Simulation summary

Task: estimate the DFT-LDA result for Ta10MoW in C2/m (-1.5% biaxial strain in the (001) plane).
Answer: density of states within about 0.4 eV of the Fermi level 1.097 states/eV per atom

Task: estimate the WC result for La2Au in Pnnm (in the La2Ir lattice).
Answer: density of states within about 0.4 eV of the Fermi level 1.602 states/eV per atom

Q: What does r2SCAN-L give for ZrSe in Cmcm?
A: The density of states within about 0.4 eV of the Fermi level is 0.413 states/eV per atom and the energy relative to the P-6m2 structure is 95.50 meV/atom.

Q: What does HSE06 hybrid DFT give for La5Ta2O12 in C2/m (remark: doubtful: a missing or small moment may come from starting with too little spin, or none)?
A: The density of states within about 0.4 eV of the Fermi level is 0.069 states/eV per atom.

Q: What does DFT (PBEsol) give for Mo2Au in Fmmm?
A: The density of states within about 0.4 eV of the Fermi level is 0.745 states/eV per atom and the highest zone-centre vibration of the computed cell is 236.1 cm⁻¹.

Task: estimate the vdW-DF-cx result for Ag2Au2Sn in Cm.
Answer: density of states within about 0.4 eV of the Fermi level 0.295 states/eV per atom

Q: What does r2SCAN meta-GGA give for Hf4S3Se3Te2 in P3m1?
A: The density of states within about 0.4 eV of the Fermi level is 0.198 states/eV per atom.

Task: estimate the HSE06 hybrid DFT result for Ta2Nb3VC6 in P3m1.
Answer: density of states within about 0.4 eV of the Fermi level 0.304 states/eV per atom

Task: estimate the HSE06 hybrid DFT result for In4Ga3N3As4 in R3m.
Answer: density of states within about 0.4 eV of the Fermi level 0.062 states/eV per atom

Task: estimate the rVV10 result for GeCSi6 in Pm.
Answer: density of states within about 0.4 eV of the Fermi level 0.096 states/eV per atom

Q: What does r2SCAN meta-GGA give for In2Al4N3As3 in P3m1 (in the Ga2Al4N3As3 lattice)?
A: The density of states within about 0.4 eV of the Fermi level is 0.069 states/eV per atom.

Task: estimate the DFT-LDA result for RuGe in Pm-3m.
Answer: density of states within about 0.4 eV of the Fermi level 0.236 states/eV per atom